With r²SCAN, we obtain for BaY3F11 in P-1, no. 2 a formation enthalpy of -4.4 eV atom⁻¹.

With r²SCAN+rVV10, we obtain for LaCoIn2Bi in P4/mmm a formation enthalpy of -0.4 eV atom⁻¹.

Calculations on Ti4SnSb2 in I-42d, no. 122 with r²SCAN yield a formation enthalpy of -0.5 eV atom⁻¹.

Calculations on Ce6Mg23As in Fm-3m, no. 225 with r²SCAN yield a formation enthalpy of -0.2 eV atom⁻¹.